## Al2Ti2GeO9 (C2/m), H substituting for O (site 3 of 7), 1 in 18
r2SCAN results
remark: doubtful
total spin magnetic moment of the cell: 0.500 Bohr magnetons
largest single-site spin moment (m_max): 0.146 Bohr magnetons

## rhombohedral barium nickel oxide Ba4NiO6 (R-3c, no. 167), neutral nickel vacancy defect, 44-site supercell
r2SCAN results
total spin magnetic moment of the cell: 4 Bohr magnetons
largest single-site spin moment (m_max): 0.198 Bohr magnetons

## orthorhombic calcium copper platinum oxide CaCuPtO4 (Imma, no. 74), neutral platinum vacancy defect, 28-site supercell
TPSS results
remark: doubtful: the moment doesn't fit the electron count, so bands are partly filled on this k-mesh
total spin magnetic moment of the cell: 1.116 Bohr magnetons
largest single-site spin moment (m_max): 0.122 Bohr magnetons

## rhombohedral sodium silver thallium fluoride Na2AgTlF6 (R3, no. 146), neutral sodium vacancy defect (site 2 of 2), 30-site supercell
PBEsol+D3 results
total spin magnetic moment of the cell: 0.996 Bohr magnetons
largest single-site spin moment (m_max): 0.423 Bohr magnetons

## rhombohedral Mg3YRhNi7 intermetallic (R3m, no. 160), cobalt dopant on a rhodium site, substitution level 1/4
r2SCAN results
remark: doubtful
total spin magnetic moment of the cell: 9.382 Bohr magnetons

## MnSbTe, neutral tellurium antisite on the antimony site in a sheet, 36-site supercell
HSE03 results
total spin magnetic moment of the cell: 37.37 Bohr magnetons
largest single-site spin moment (m_max): 3.646 Bohr magnetons

## Cu2CoCrO4 (C2/m), Cl substituting for O (next to 3 Co and 1 Cu), 1 in 16
r2SCAN results
remark: doubtful: the cell isn't fully relaxed
total spin magnetic moment of the cell: 9 Bohr magnetons
largest single-site spin moment (m_max): 2.734 Bohr magnetons

## ilmenite-type CaSnO3, gold dopant on a tin site, dopant: Au, 12.5%
PBEsol results
total spin magnetic moment of the cell: 1 Bohr magnetons
largest single-site spin moment (m_max): 0.337 Bohr magnetons

## scheelite-type BaWO4 (I4_1/a, no. 88), neutral fluorine interstitial, 24-site supercell
rev-vdW-DF2 results
total spin magnetic moment of the cell: 1 Bohr magnetons
largest single-site spin moment (m_max): 0.487 Bohr magnetons

## β-PbO (Pbcm, no. 57), sodium dopant on a lead site, substitution level 1/16
DD-RSH-CAM results
remark: doubtful
total spin magnetic moment of the cell: 1 Bohr magnetons

## tetragonal Li2BaSiTe4 (I-42m, no. 121), neutral lithium antisite on the silicon site, 32-site supercell
TM results
remark: doubtful: the moment doesn't fit the electron count, so bands are partly filled on this k-mesh
total spin magnetic moment of the cell: 1.891 Bohr magnetons
largest single-site spin moment (m_max): 0.163 Bohr magnetons

## LiSc2NbO6 (R3), neutral Sc vacancy (site 2 of 2), 40-atom cell
WC results
total spin magnetic moment of the cell: 3 Bohr magnetons
largest single-site spin moment (m_max): 0.742 Bohr magnetons

## monoclinic YTlP2Se6 (P2_1, no. 4), chlorine dopant on a selenium site (site 6 of 6), dopant: Cl, 4.17%
r2SCAN results
total spin magnetic moment of the cell: 1 Bohr magnetons
largest single-site spin moment (m_max): 0.199 Bohr magnetons

## monoclinic H4CrO2Cl2 (C2/m, no. 12), fluorine dopant on an oxygen site, substitution level 1/6
DD-RSH-CAM results
remark: not the ground state
total spin magnetic moment of the cell: 13 Bohr magnetons

## Na2MnSnSe4 (P-4), neutral Cu interstitial, 32-atom cell
HSE06 results
remark: doubtful
total spin magnetic moment of the cell: 1 Bohr magnetons

## tetragonal scandium manganese sulfide Sc2MnS4 (I4_1/amd, no. 141), indium dopant on a scandium site, substitution level 1/8
r2SCAN results
remark: not the ground state
total spin magnetic moment of the cell: 20 Bohr magnetons
largest single-site spin moment (m_max): 4.365 Bohr magnetons